Computed values

Calculations on La3Mn4Sn4 (space group Immm) (u: 6.0, double counting: following, bands: r2scan, kelvin: 600) with r2SCAN+DMFT at 600 K with U = 6 eV yield a resistivity change with the assumed scattering rate scaled by 0.1 of 17 %, a S²σ (paramagnetic, DMFT, T = 600 K) of 0.1 μW/(cm K²) and a κ_el (DMFT, PM phase, T = 600 K) of 6.4 W/(m·K).